First-principles data

Cs2IrI2Br4 (space group I4/mmm)
functional: DFT-r2SCAN
mean local plus induced spin moment per Ir atom: 1 Bohr magnetons

KZnCrF6 (space group P-31c)
functional: r2SCAN+U
mean local plus induced spin moment per Cr atom: 3 Bohr magnetons

RbMnScS3 (space group Cmcm)
functional: DFT-r2SCAN
mean local plus induced spin moment per Mn atom: 4.84 Bohr magnetons

Rb2NaCoF6 (space group Immm)
functional: r2SCAN+U
mean local plus induced spin moment per Co atom: 4 Bohr magnetons